First-principles data

1. 1T-SiTe2: DFT-r2SCAN width of the hyperbolic range of photon energy 0.15 eV, chroma C* 12, lightness L* 67, redness a* 12, yellowness b* -3, least plasma energy over polarisations 2.08 eV